Calculated properties

| Compound | Symmetry | System | Functional | Calculated minimum direct band gap [eV] |
|---|---|---|---|---|
| CaS2C2O6F6 | No. 148 | 2D sheet, 2 ML | r²SCAN+D4 | 7.506 |
| K2Na2HgAs2 | No. 166 | - | DFT-r2SCAN | 1.050 |